| compound | space group | theory | remark | theoretical bandgap [eV] |
|---|---|---|---|---|
| Sn₃Pd₂RhYLa₂ | No. 38 | HSE06 | - | 0.00 |
| ZnAg₂P₂S₆ | No. 15 | HSE06 | - | 2.98 |
| IrMg₃H₅ | No. 5 | HSE06 | - | 0.40 |
| UMgF₆ | No. 225 | r2SCAN+U | - | 2.15 |
| C₂₀H₂₈AuS₆ | No. 2 | r2SCAN+rVV10 | - | 0.00 |
| MnNa₃Cl₆ | No. 14 | r2SCAN+U | - | 0.78 |
| NiIn2SnO6 | R3 | HSE06 | - | 2.83 |
| C₁₄H₁₀Cl₂O₂ | No. 2 | r2SCAN+rVV10 | - | 3.70 |
| Ni₂Zr₂Si₃ | No. 63 | HSE06 | - | 0.00 |
| AgCrSnSe2S2 | Imm2 | HSE06 | - | 0.83 |
| Pb₂KP₅O₁₅ | No. 7 | r2SCAN | - | 4.89 |
| AgLiRb₂F₆ | No. 225 | HSE06 | - | 2.67 |
| WLu₂O₆ | No. 15 | r2SCAN | - | 2.73 |
| Ag2PbInCl8 | P2/m | HSE06 | - | 0.00 |
| ZnCu₂Ti₂ | No. 139 | r2SCAN | - | 0.00 |
| Hg₂Na₂CsF₇ | No. 139 | HSE06 | - | 2.78 |
| C₁₀H₁₃NO₅Rh | No. 2 | HSE06 | - | 3.75 |
| SnPdSe₄ | No. 12 | HSE06 | - | 0.38 |
| Sr2Pt4SbAs3 | P-4m2 | HSE06 | - | 0.00 |
| Ni₉Zr₂Hf | No. 123 | r2SCAN | - | 0.00 |
| Sr(BF4)F | C2/c | HSE06 | - | 8.08 |
| FePbCs₂Cl₆ | No. 71 | HSE06 | - | 3.57 |
| CrPr₂O₆ | No. 15 | r2SCAN | 4f levels left out | 2.06 |
| Sr₄As₂Se | No. 227 | HSE06 | - | 1.58 |
| BiAuO3 | Cmcm | HSE06 | - | 0.84 |
| Bi3Mn2Sb3O14 | R-3m | HSE06 | - | 2.67 |
| Pb₂K₂O₃ | No. 199 | HSE06 | - | 2.34 |
| MgSb₂H₄F₁₆ | No. 2 | HSE06 | - | 7.54 |
| In₄NiCa | No. 63 | r2SCAN | - | 0.00 |
| Co₂Ag₂GeO₆ | No. 12 | r2SCAN+U | - | 1.87 |
| NbCa₂N₃ | No. 36 | HSE06 | - | 3.88 |
| AlCuV₄C₂ | No. 187 | r2SCAN | - | 0.00 |